Computed values

PBEsol ΔSCF on HSE06 geometries run on SiO2 on (001) silicon under 1.5% in-plane biaxial compression, Si atom (bonded to 3 Si at 2.34 to 2.40 Å; 3.5 Å from the defect's centre; 7.6 Å into the Si from the interface) at a Si vacancy (charge -1; spin moment 1 μB; 7.7 Å into the Si from the interface) in a stack (remark: atoms' shifts narrowly missed their lab check; one small model of the interface; the frozen core made Si's shifts 12% too large in test molecules; not converged with the cell's size) finished: initial-state part of the Si 2p shift (relative to the mean line inside the Si without the defect) = -0.44 eV